First-principles data

Si5C (I-4m2), (100) surface, 5.3 Å film, hydrogen-capped by r2SCAN => valence band maximum below the vacuum level 4.24 eV
WRuN (P4/nmm), (100) surface, 4.2 Å film by PBEsol => calculated bandgap 0.00 eV
beta-GaAlO3 (C2/m), (001) surface, 5.6 Å film by PBE+D4 => conduction band minimum below the vacuum level 5.54 eV
Co3 Ge2 Si1 Ti3 (P3), neutral vacancy on the germanium sublattice (next to 3 Co and 6 Ti), 27-site supercell by PBE => D(E) averaged from about 0.4 eV below to about 0.4 eV above EF 0.713 states/eV per atom